DFT-r2SCAN run on ScZn3CrO6 (space group #160) finished: magnetization M = 0.3 Bohr magnetons per atom